| Crystal | Symmetry | System | Method | low-frequency dielectric constant |
|---|---|---|---|---|
| BaMgAsCl | P4/nmm | - | DFT-PBEsol | 15.6 |
| hexagonal Ba1 Mg1 O1 S1 | P63mc, No. 186 | - | PBEsol+U | 9.8 |
| zinc-blende MgSe | F-43m | -1.5% biaxial strain in the (001) plane | DFT-r2SCAN | 6.6 |
| Cs2AgBiCl6 double perovskite | Fm-3m, No. 225 | -1.6% biaxial strain in the (001) plane | DFT-PBEsol | 13.2 |